## Sc2InHf2N5 (R-3m), at 12 GPa
DFT-PBE results
density of states within about 0.2 eV of the Fermi level: 0.048 states/eV per atom

## TiMo (R-3m)
r2SCAN+rVV10 results
remark: doubtful: it includes the strain energy of another functional's geometry
energy relative to the Pmm2 structure: 282.3 meV/atom